With r2SCAN+U, we obtain for CoW₃(PO₄)₆ (R3) a size of the spin moment per cobalt atom with spin-orbit interaction included of 2.65 μB and a total spin mag. moment incl. SO coupling of 1.15 μB per formula unit. Calculations on Bi₅Cu₂O₁₂ (C2/m) with r2SCAN+U yield a size of the spin moment per copper atom with spin-orbit interaction included of 0.97 μB and a total spin mag. moment incl. SO coupling of 5.00 μB per formula unit. With r²SCAN, we obtain for Ni₈Pt₆Zn (P-1) a size of the spin moment per nickel atom with spin-orbit interaction included of 0.84 μB, a size of the spin moment per platinum atom with spin-orbit interaction included of 0.32 μB and a total spin mag. moment incl. SO coupling of 8.03 μB per formula unit. Calculations on LaNi₂Pt (R-3m) with r²SCAN yield a size of the spin moment per nickel atom with spin-orbit interaction included of 0.26 μB and a total spin mag. moment incl. SO coupling of 0.41 μB per formula unit.